First-principles data

compound; symmetry; theory; formation energy [eV atom⁻¹]
InGa3S6; Pc; r²SCAN+rVV10; -0.80